Computed values

At the PBEsol level, a neutral Ag vacancy in NbAgIn2 in P4/mmm (32-atom cell, from the pure elements) shows a defect formation energy of 0.86 eV. At the HSE06 level, a neutral Pb antisite on the K site (PbK) in PbCuK₂N₆O₁₂ in Fmmm, #69 (pure-element reservoirs, 44-atom supercell) (remark: doubtful: it includes the strain energy of another functional's geometry) shows a defect formation energy of 2.91 eV. According to r2SCAN+SOC, a neutral Sr vacancy (site 1 of 2) in LiSr3Ru2O9 in P-3 (45-atom cell, from the pure elements) (remark: doubtful: it includes the strain energy of another functional's geometry) has a defect formation energy of 7.41 eV. According to PET-OMat-S (machine-learned potential), a neutral Mg vacancy in Na3Mg2BiO6 in C2/m (36-atom cell, from the pure elements) has a defect formation energy of 8.37 eV.